First-principles data

Compound	Symmetry	Functional	Result
tetragonal TiFeRhPt	No. 119	DFT-r2SCAN	Ti-site μ_spin magnitude (incl. SOC) 0.35 Bohr magnetons; Fe-site μ_spin magnitude (incl. SOC) 3.13 Bohr magnetons; Rh-site μ_spin magnitude (incl. SOC) 0.34 Bohr magnetons; Pt-site μ_spin magnitude (incl. SOC) 0.16 Bohr magnetons; net spin moment with SOC 3.05 μB per formula unit
orthorhombic W5MnIr6	No. 71	DFT-r2SCAN	W-site μ_spin magnitude (incl. SOC) 0.16 Bohr magnetons; Mn-site μ_spin magnitude (incl. SOC) 3.39 Bohr magnetons
monoclinic LiAu2F8	No. 12	r²SCAN+rVV10	Au-site μ_spin magnitude (incl. SOC) 0.13 Bohr magnetons
Na2CoAuO4	Amm2	r²SCAN+U	Co-site μ_spin magnitude (incl. SOC) 1.69 Bohr magnetons
tetragonal MnRhIr2	No. 123	DFT-r2SCAN	Mn-site μ_spin magnitude (incl. SOC) 3.52 Bohr magnetons
monoclinic GeVTe6	No. 12	r²SCAN+rVV10	V-site μ_spin magnitude (incl. SOC) 1.42 Bohr magnetons
tetragonal Ba2CoTaO6	No. 139	r²SCAN+U	Co-site μ_spin magnitude (incl. SOC) 2.98 Bohr magnetons
orthorhombic CmCr2B6	No. 71	DFT-r2SCAN	magnitude of the Cm spin magnetic moment with spin-orbit coupling 6.33 Bohr magnetons; Cr-site μ_spin magnitude (incl. SOC) 0.40 Bohr magnetons; net spin moment with SOC 5.57 μB per formula unit